Simulation summary

Pb2Cd3SnS6 in P3m1, on the lattice of Pb2Cd3SnSe6 by MS-PBEl (remark: doubtful: a control may not isolate what it is meant to, or may not be quite as described) -> optical transition energy (median) 3.647 eV
Ba₂SnO₂Te₂ in P2₁/m, No. 11 by GGA-PBEsol -> optical transition energy (median) 4.822 eV
AgAlO2 in Pna21, -0.5% biaxial strain in the (001) plane by GGA-PBEsol -> optical transition energy (median) 7.206 eV, E_strained − E_unstrained 0.399 meV per atom, mean in-plane normal stress in the tension-positive convention -0.755 GPa
La₂Si₂O₇ in C2/m, No. 12, pressure: 10 GPa by GGA-PBEsol -> optical transition energy (median) 10.25 eV
CsAg2CdF5 in Immm by GGA-PBEsol -> optical transition energy (median) 9.359 eV
Ti₃Si₄C₇ in R3m, No. 160 by r2SCAN meta-GGA -> optical transition energy (median) 4.288 eV
SiSe₂ in Ibam, No. 72 by LAK -> optical transition energy (median) 6.970 eV
BaSc₂Te₄O₁₂ in P-1, No. 2, -3.6% strain along the [100] axis, no transverse cell relaxation by GGA-PBEsol -> optical transition energy (median) 6.811 eV, E_strained − E_unstrained 8.018 meV per atom, uniaxial normal stress (compression negative) -4.046 GPa
α-BiTaO₄ by r2SCAN meta-GGA -> optical transition energy (median) 6.643 eV
SnPt2S4Se2 in P3m1 by MS2 -> optical transition energy (median) 3.207 eV
RbAgC₂ in P4₂/mmc, No. 131 by HSE06+BSE -> optical transition energy (median) 5.088 eV
AuCl₃ in P2₁/c, No. 14, shear strain of +4.5% between the [001] and [010] directions by mBJ -> optical transition energy (median) 4.921 eV